| crystal | space group | case | method | remark | result |
|---|---|---|---|---|---|
| Co<sub>3</sub>NiS<sub>6</sub> | R-3 | - | BEEF-vdW | - | D(E) averaged from about 0.2 eV below to about 0.2 eV above E<sub>F</sub> 0.582 states/eV per atom |
| ScZr2Cu3Al3 | Amm2 | - | HISS+SOC | - | D(E) averaged from about 0.2 eV below to about 0.2 eV above E<sub>F</sub> 0.372 states/eV per atom |
| Sc<sub>5</sub>MnPd<sub>4</sub> | P4/mmm | - | MS0 | - | D(E) averaged from about 0.2 eV below to about 0.2 eV above E<sub>F</sub> 0.702 states/eV per atom; spin polarisation near the Fermi level -15.76 %; maximum spin magnetic moment on a single atom 3.783 Bohr magnetons |
| TaCrNb2C4 | C2/m | - | MS1 | - | D(E) averaged from about 0.2 eV below to about 0.2 eV above E<sub>F</sub> 0.321 states/eV per atom; spin polarisation near the Fermi level -1.14 %; maximum spin magnetic moment on a single atom 2.281 Bohr magnetons |
| D019 Ti<sub>3</sub>In | - | -0.5% axial strain in the [1-100] direction | DFT-r2SCAN | - | D(E) averaged from about 0.2 eV below to about 0.2 eV above E<sub>F</sub> 0.866 states/eV per atom; E<sub>strain</sub> 0.239 meV/atom; applied uniaxial stress (σ > 0 for tension) -0.632 GPa |
| TiRhAgAl | I-4m2 | - | DFT-PBEsol | - | D(E) averaged from about 0.2 eV below to about 0.2 eV above E<sub>F</sub> 0.835 states/eV per atom; average electron speed at the Fermi level 2.520 10⁵ m/s |
| ZrMo<sub>2</sub>Se<sub>4</sub>Te<sub>2</sub> | P3m1 | - | r2SCAN+rVV10 | - | D(E) averaged from about 0.2 eV below to about 0.2 eV above E<sub>F</sub> 0.390 states/eV per atom |
| Ru | - | - | DFT (LDA) | - | D(E) averaged from about 0.2 eV below to about 0.2 eV above E<sub>F</sub> 0.769 states/eV per atom; average electron speed at the Fermi level 6.761 10⁵ m/s |
| Y<sub>2</sub>Mn<sub>2</sub>Ga<sub>2</sub>Si | C2/m | - | DFT-HSE06 | - | D(E) averaged from about 0.2 eV below to about 0.2 eV above E<sub>F</sub> 0.409 states/eV per atom |
| Ni<sub>2</sub>Ge | P4/nmm | +2% biaxial strain in (001), no Poisson relaxation | DFT-PBEsol | - | D(E) averaged from about 0.2 eV below to about 0.2 eV above E<sub>F</sub> 0.288 states/eV per atom; E<sub>strain</sub> 11.06 meV/atom; direction-averaged in-plane stress σ<sub>ip</sub> (positive for tension) 7.107 GPa |
| CsBi<sub>2</sub> | Fd-3m | in the unit cell of RbBi<sub>2</sub> | DFT-PBEsol | doubtful: the k-mesh, or the interpolation on it, may be too coarse | D(E) averaged from about 0.2 eV below to about 0.2 eV above E<sub>F</sub> 0.322 states/eV per atom |
| Cu<sub>7</sub>Ag<sub>2</sub> | P-31m | - | DFT (LDA) | doubtful | D(E) averaged from about 0.2 eV below to about 0.2 eV above E<sub>F</sub> 0.263 states/eV per atom |
| AsSb5 | Cm | -2.4% biaxial strain in the (001) plane | rev-vdW-DF2 | - | D(E) averaged from about 0.2 eV below to about 0.2 eV above E<sub>F</sub> 0.173 states/eV per atom; E<sub>strain</sub> 5.039 meV/atom; direction-averaged in-plane stress σ<sub>ip</sub> (positive for tension) -0.995 GPa |
| YCuCoGe<sub>2</sub> | I-4m2 | - | DFT-r2SCAN | - | D(E) averaged from about 0.2 eV below to about 0.2 eV above E<sub>F</sub> 0.377 states/eV per atom; spin polarisation near the Fermi level -23.05 %; maximum spin magnetic moment on a single atom 1.404 Bohr magnetons |
| WRh<sub>3</sub> | I4/mmm | - | DFT-r2SCAN | - | D(E) averaged from about 0.2 eV below to about 0.2 eV above E<sub>F</sub> 0.659 states/eV per atom; G<sub>H</sub> 163.4 GPa; Hill-averaged Young's modulus 416.7 GPa; E − E(P63/mmc) 42.60 meV/atom; Poisson's ratio from the Hill-averaged bulk and shear moduli 0.275; polycrystalline longitudinal sound velocity 6.026 km/s |
| MnCo2InN | P4/mmm | -0.8% uniaxial strain along [001] | DFT-PBEsol | - | D(E) averaged from about 0.2 eV below to about 0.2 eV above E<sub>F</sub> 1.114 states/eV per atom; spin polarisation near the Fermi level -15.88 %; maximum spin magnetic moment on a single atom 1.950 Bohr magnetons; MCA energy (positive for easy-axis anisotropy) -0.015 meV/atom; magnetocrystalline anisotropy constant K (K > 0 for an easy axis) -0.217 MJ/m³; orbital magnetic moment of the most magnetic element 0.028 Bohr magnetons |
| CsCl-type CoSi | Pm-3m | - | MS2 | - | D(E) averaged from about 0.2 eV below to about 0.2 eV above E<sub>F</sub> 0.140 states/eV per atom; spin polarisation near the Fermi level 31.60 %; maximum spin magnetic moment on a single atom 0.956 Bohr magnetons |
| Nb<sub>3</sub>Ga<sub>2</sub> | P4/mbm | in the unit cell of Hf<sub>3</sub>Ga<sub>2</sub> | DFT-r2SCAN | - | D(E) averaged from about 0.2 eV below to about 0.2 eV above E<sub>F</sub> 0.455 states/eV per atom |
| Li<sub>8</sub>Cu | I4/mmm | +2% (100) biaxial strain | DFT-PBEsol | - | D(E) averaged from about 0.2 eV below to about 0.2 eV above E<sub>F</sub> 0.470 states/eV per atom; E<sub>strain</sub> 1.217 meV/atom; direction-averaged in-plane stress σ<sub>ip</sub> (positive for tension) 0.703 GPa |
| Cu<sub>2</sub>RhF<sub>6</sub> | R-3 | - | r2SCAN+D3(BJ) | - | D(E) averaged from about 0.2 eV below to about 0.2 eV above E<sub>F</sub> 0.854 states/eV per atom; spin polarisation near the Fermi level -100 %; maximum spin magnetic moment on a single atom 0.416 Bohr magnetons |
| YNi4Cd | F-43m | +1% biaxial strain in the (001) plane | SCAN+rVV10 | - | D(E) averaged from about 0.2 eV below to about 0.2 eV above E<sub>F</sub> 0.656 states/eV per atom |
| Ta<sub>3</sub>Nb<sub>4</sub> | I4/mmm | - | DFT-HSE06 | - | D(E) averaged from about 0.2 eV below to about 0.2 eV above E<sub>F</sub> 1.139 states/eV per atom |
| RhN2 | Pnnm | - | DFT (LDA) | - | D(E) averaged from about 0.2 eV below to about 0.2 eV above E<sub>F</sub> 0.541 states/eV per atom |
| Hf2MoSi2 | C2/m | on the lattice of Hf2FeSi2 | SOGGA | - | D(E) averaged from about 0.2 eV below to about 0.2 eV above E<sub>F</sub> 0.629 states/eV per atom |